| compound | case | functional | remark | net spin on all the Cu atoms [electrons] | net spin on all the Hf atoms [electrons] | net spin on all the O atoms [electrons] | net spin on all the Sc atoms [electrons] |
|---|---|---|---|---|---|---|---|
| monoclinic HfO2 | Sc substitutional on Hf neighboring a Cu interstitial (Sc_Hf–Cu_i), q = -1, S = 1/2, approximately C1 symmetry | HSE06 | this charge is never the stable one | 0.26 | 0.38 | 0.35 | 0.01 |